DFT results

Q: What does PBEsol on HSE06 geometries give for Al-site Cr (Cr(Al)) in α-Al2O3 [R-3c] (charge -1, spin 2, about C1 symmetry, nucleus: Cr with 6 O at 1.97 to 2.20 Å, part of the defect and with the most spin) (remark: transition-metal guests' couplings missed their lab check; the orbital term is left out, and may be large)?
A: The isotropic component of the chromium-53 hyperfine tensor is 27.8 MHz and the axial part (A∥ − A_iso)/2 of the ⁵³Cr hyperfine tensor is 6.46 MHz.

Q: What does RPBE ΔSCF on r2SCAN+rVV10 geometries give for an N atom (in NH; bonded to H, and to 3 Ir of the surface) of the adsorbed product of the step NH2* → NH* + H* (earlier: NH2 is adsorbed alone) on bare Ir(111) (coverage 0.98 per nm²) (remark: not checked against measurements; the product may have lower forms)?
A: The XPS chemical shift of N 1s vs. N bonded to 3 H in NH3(g) (adsorbate-free surface work function added) is -1.92 eV.

Q: What does PBEsol on HSE06 geometries give for a C-on-Si antisite defect paired with Si-site vanadium in 4H-SiC (4H polytype, charge 0, spin 1/2, on the quasi-cubic site of Si and the quasi-cubic site of Si, about C1 symmetry, nucleus: V with 4 C at 1.96 to 1.99 Å, part of the defect and with the most spin) (remark: not checked against measurements)?
A: The vanadium-51 quadrupolar coupling CQ is 4.01 MHz.

Task: estimate the BEEF-vdW on rescaled rev-vdW-DF2 geometries result for the TiSi(210) slab with one Sb atom substituted at the Si site 5.0 Å below its Si/Ti-terminated surface (axes labelled so that b < c < a) (remark: the same calculation in rev-vdW-DF2 missed its lab check on pure metals).
Answer: E_subst for Sb replacing Si, with μ(Sb) = E(SbH3, gas) − (3/2)E(H2, gas) and μ(Si) = E(solid Si) per atom 0.67 eV